Computed values

Compound & Symmetry & Case & Theory & Result & lab value \\
\hline
Rb2Mn3Te4 & C222 & - & r²SCAN+rVV10 & mean atomic volume 33 Å3/atom & - \\
AuRbSeS & Pmc2$_{1}$ & - & r²SCAN+rVV10 & mean atomic volume 27 Å3/atom & - \\
CrCsF$_{6}$ & R$\bar{3}$m & - & r²SCAN+U & ΔH$_{f}$ -2.6 eV per atom & - \\
RuFeSr$_{2}$O$_{6}$ & C2/m & - & r²SCAN+U & density 5.89 g/cm3; energy above the lowest-energy combination of other phases -60 meV atom⁻¹ & - \\
CrAgTe$_{2}$ & R3m & - & r²SCAN & total magnetic moment per atom 0.0 μB per atom & - \\
BeB$_{6}$As$_{3}$ & R$\bar{3}$ & - & HSE06 & theoretical energy gap 1.1 eV & - \\
FeCa$_{2}$O$_{4}$ & P2$_{1}$/c & - & r²SCAN+U & ΔH$_{f}$ -2.5 eV per atom & - \\
CaPb3Cl8 & R-3m & - & HSE06+D3 & theoretical energy gap 3.7 eV & - \\
HgCs$_{4}$F$_{4}$ & I4/mmm & - & HSE06 & theoretical E$_{g}$ (direct) 3.78 eV & - \\
NH4H2PO2 & Cmme & - & r²SCAN+D4 & ΔH$_{f}$ -0.9 eV per atom & formation enthalpy = -180 kcal/mol, or -0.7806 eV/atom (298 K) \\
Bi$_{4}$Pb$_{5}$Pd & I4/m & - & PBE & total magnetic moment per atom 0.0 μB per atom & - \\
SnRuMg$_{2}$ & F$\bar{4}$3m & - & r²SCAN & density 6.41 g/cm3; energy above the lowest-energy combination of other phases 160 meV atom⁻¹; atomization energy per atom 3.29 eV per atom; electronic density of states at the Fermi level N(E$_{F}$) 0.60 per eV per atom & - \\
KCdAs & P4/nmm & - & HSE06 & theoretical energy gap 0.8 eV & - \\
Al$_{2}$Mg$_{6}$B$_{6}$O$_{5}$ & R$\bar{3}$m & - & PBE & mean atomic volume 9 Å3/atom & - \\
FeMn$_{3}$Sb$_{4}$ & P$\bar{3}$m1 & - & PBE & ΔH$_{f}$ 0.0 eV per atom & - \\
Ta$_{2}$RuS$_{4}$ & Pnnm & - & r²SCAN & ΔH$_{f}$ -1.0 eV per atom & - \\
BaNaSb & P$\bar{6}$2m & - & an optimally tuned hybrid with spin-orbit coupling & theoretical energy gap 1.4 eV & - \\
VF$_{4}$ (vanadium(IV) fluoride) & I4$_{1}$md & - & r²SCAN+U+rVV10 & density 3.52 g/cm3; energy above the lowest-energy combination of other phases 16 meV atom⁻¹ & VF4 (P21/m): density = 3.15 g/cm³ \\
Mn2Pd4InSb & P4/mmm & - & r²SCAN & ΔH$_{f}$ -0.5 eV per atom & - \\
PrRe4Si2 & Cmmm & - & PBE & density 12.91 g/cm3; energy above the lowest-energy combination of other phases 10 meV atom⁻¹; electronic density of states at the Fermi level N(E$_{F}$) 0.73 per eV per atom & - \\
Ac$_{6}$Sr$_{2}$O$_{11}$ & R$\bar{3}$m & - & r²SCAN & density 8.17 g/cm3; energy above the lowest-energy combination of other phases 42 meV atom⁻¹; atomization energy per atom 6.37 eV per atom & - \\
Eu(N3)F & P4/nmm & - & r²SCAN & ΔH$_{f}$ -1.4 eV per atom & - \\
Ta$_{2}$Sr$_{2}$Ba$_{4}$O$_{11}$ & Cm & - & r²SCAN & ΔH$_{f}$ -3.2 eV per atom & - \\
ScTe (scandium monotelluride) & P6$_{3}$/mmc & without spin polarization & r²SCAN & density 5.64 g/cm3; atomization energy per atom 4.47 eV per atom; electronic density of states at the Fermi level N(E$_{F}$) 0.587 per eV per atom & ScTe (hexagonal, P63/mmc): density = 5.65 g/cm³ (298 K) \\
V$_{2}$Fe$_{3}$MgO$_{8}$ & C2/m & - & r²SCAN & theoretical energy gap 0.0 eV & - \\
SrICl & P$\bar{6}$2m & - & r²SCAN+rVV10 & rigidity modulus 17 GPa; Young's modulus E 45 GPa & - \\
PtCo$_{5}$ & P4/mmm & - & r²SCAN & ΔH$_{f}$ 0.0 eV per atom & - \\
ZrGa4 & Cmmm & - & PBE & mean atomic volume 18 Å3/atom & - \\
Cr$_{2}$Fe$_{4}$Ba$_{2}$O$_{11}$ & C2 & - & r²SCAN+U & ΔH$_{f}$ -2.2 eV per atom & - \\
Cr$_{2}$O$_{3}$ (chromium sesquioxide) & Immm & - & r²SCAN+U & largest atomic magnetic moment 2.43 Bohr magnetons; saturation magnetization 0.00 T; energy advantage of parallel spin alignment over the best alternative arrangement -62 meV per magnetic atom & Cr2O3 (corundum, R-3c): ordered moment = 2.76 μB (for Cr) \\
CsCl-type cobalt monoaluminide & - & - & r²SCAN & total magnetic moment per atom 0.0 μB per atom & - \\
LaZrSb & P4/nmm & - & r²SCAN+rVV10 & density 6.94 g/cm3; energy above the lowest-energy combination of other phases 34 meV atom⁻¹; atomization energy per atom 5.31 eV per atom; electronic density of states at the Fermi level N(E$_{F}$) 0.54 per eV per atom & - \\